formula  system  theory  remark  result
H_i at the TiSi(001)/Si(111) interface  1.95×10¹⁴ cm⁻²  r²SCAN  the contact is strongly strained; an idealized interface; this method failed its lab check  energy relative to the main interface site (as an interstitial, in the interior of Si) 1.36 eV; energy relative to the main interface site (as an interstitial, in the interface) 0.00 eV; energy relative to the main interface site (as an interstitial, in the interior of TiSi) -0.01 eV
Re(10-10)–monolayer ZrNCl interface  -  r2SCAN+rVV10  -  unrelaxed work of separation 0.543 J/m²; spacing 2.74 Å; work function of the contact 4.795 eV; change of vacuum level on adding the sheet -0.110 eV
Se in place of Ge or Si at the interface of Si on Si0.75Ge0.25(001)  1.66×10¹⁴ per cm²  HSE06  the alloy is an ordered stand-in  energy relative to the main interface site (in place of Ge, in the interior of Si0.75Ge0.25) 0.00 eV; energy relative to the main interface site (in place of Ge, in the third atomic layer of Si0.75Ge0.25) 0.00 eV; energy relative to the main interface site (in place of Ge, in the second atomic layer of Si0.75Ge0.25) 0.00 eV; energy relative to the main interface site (in place of Si, in the interior of Si) 0.04 eV
P63/mmc Hf(0001) on P21/m V2O5(001)  -  r2SCAN+rVV10 with HSE06 band edges  this method failed a lab check: a barrier's change between two metals on one substrate  electron barrier 0.22 eV; hole barrier 2.61 eV
ZrH2(101) deposited on CsF(100)  -  r2SCAN+rVV10  this method failed a lab check: work of separation  work of separation 0.44 J/m²
Hf2Cu deposited on AlGaSb2(001)  -  r2SCAN with HSE06 band edges  this method failed its lab check  electron barrier 0.28 eV; hole barrier 0.56 eV
tetragonal PbTiO3(210) deposited on LiO(10-10)  -  r2SCAN+rVV10  -  work of separation 0.90 J/m²; shortest distance across 1.82 Å; interface dipole 2.31 eV
Ge(110)/Rb3AuO(110)  -  r2SCAN+rVV10 with HSE06 band edges  -  valence offset (film less substrate) 0.77 eV; conduction offset (film less substrate) 0.47 eV
P in place of N at the interface of Pt(001) on GaN(0001)  1.42×10¹⁴ per cm²  HSE06  carriers limit the shift; a coarse k-mesh; a lone dopant may differ; an idealized interface; the same calculation in r2SCAN failed its lab check on Si and Ge  shift of the electron barrier (doped less clean) -1.16 eV
YGa2(10-11) contact to CaSe(100)  -  r2SCAN+rVV10 with HSE06 band edges  this method failed a lab check: a barrier's change between two metals on one substrate  electron barrier 0.79 eV; hole barrier 2.06 eV
Zn3Mo2O9(001) deposited on InSe(0001) (P-6m2)  -  r2SCAN+rVV10  -  work of separation 0.32 J/m²; shortest distance across 2.85 Å; interface dipole 0.53 eV
NbZn3 deposited on Si(111)  -  r²SCAN  -  interface energy 0.92 J/m²
IrSi deposited on Si(111), with B segregated at the interface  -  r2SCAN with HSE06 band edges  this method failed its lab check  electron barrier 0.93 eV; hole barrier 0.19 eV
Pnma Co2Si(100) on P42/mnm IrO2(110)  -  r2SCAN+rVV10  -  work of separation 3.55 J/m²; shortest distance across 1.77 Å; contact potential -1.98 eV
ZrRu(100) contact to CuAlTe2(001)  -  r2SCAN+rVV10 with HSE06 band edges  this method failed a lab check: a barrier's change between two metals on one substrate  electron barrier 1.38 eV; hole barrier 0.73 eV
InSe(0001) (P63/mmc)/Cs2S3(110)  -  r2SCAN+rVV10 with HSE06 band edges  -  valence offset (film less substrate) -1.04 eV; conduction offset (film less substrate) -2.34 eV
Si substituting for Ga at the Pt(001)/GaAs(001) interface  1.56×10¹⁴ cm⁻²  r²SCAN  the reference site may not be converged; a lone dopant may differ; an idealized interface; this method failed its lab check on Si and Ge  segregation energy (from the interior of GaAs) -1.85 eV
a-SiO1.71N0.19 in contact with monolayer WSe2  -  dielectric-dependent PBE0  a learned potential made the glass; this method failed its lab check  calculated insulator gap 8.546 eV
I41/amd HfSiO4(100) on Fm-3m GeTe(110)  -  r2SCAN+rVV10 with HSE06 band edges  -  valence offset (film less substrate) -4.72 eV; conduction offset (film less substrate) 2.29 eV
TaMoN deposited on GaP(110)  -  r²SCAN  -  interface energy 0.53 J/m²
P42/mnm TiO2(100) on F-43m AlAs(100)  -  r2SCAN+rVV10 with HSE06 band edges  -  valence offset (film less substrate) -2.75 eV; conduction offset (film less substrate) -1.36 eV
monolayer antimonene stacked on monolayer ZrNBr  -  r2SCAN+rVV10 with HSE06 band edges  this method failed a lab check: barrier for holes  hole barrier from the lower sheet into the upper -2.181 eV
Ru2Si deposited on Si(001), with H segregated at the interface  -  r²SCAN  -  interface energy 0.06 J/m²
BaO(100)/InGaSb2(001) [zincblende (100)]  -  r2SCAN+rVV10 with HSE06 band edges  -  valence offset (film less substrate) -2.92 eV; conduction offset (film less substrate) 0.19 eV
Gd3NbO7(010) deposited on t-ZrO2(001)  -  r2SCAN+rVV10  -  work of separation 1.85 J/m²; shortest distance across 2.10 Å; interface dipole 0.23 eV
SiO2(amorphous)/HfO2(largely crystalline) with a layer of 50% Ga–50% Gd mixed oxide  -  r²SCAN  a learned potential made the glass  threshold shift -0.247 V; added thickness 2.367 Å; energy per cation from its crystalline oxide 0.031 eV
Ba2ZnN2(110) deposited on ScNbO4(010)  -  r2SCAN+rVV10  -  work of separation 1.17 J/m²; shortest distance across 2.13 Å; interface dipole -1.78 eV
cubic HfO2(111) deposited on RuAs2(010)  -  r2SCAN+rVV10  -  work of separation 0.75 J/m²; shortest distance across 2.25 Å; interface dipole 0.04 eV
ilmenite-type CaSnO3(0001) deposited on SrGa4O7(100)  -  r2SCAN+rVV10  -  work of separation 2.25 J/m²; shortest distance across 1.85 Å; interface dipole -3.81 eV
triclinic HfZrO4(001) deposited on Cu(100)  -  r2SCAN+rVV10  this method missed its lab check  electronic permittivity of the film along the normal 4.52
I-42d CuAlTe2(110) on F-43m InAs(110), fit 3  -  HSE06  this method missed its lab check  valence offset (film less substrate) 0.05 eV; conduction offset (film less substrate) 1.87 eV
P-62m Pd2Si(10-10) on P2/c GdTaO4(11-1)  -  r2SCAN+rVV10 with HSE06 band edges  this method failed a lab check: a barrier's change between two metals on one substrate; 4f levels left out  electron barrier 1.47 eV; hole barrier 4.13 eV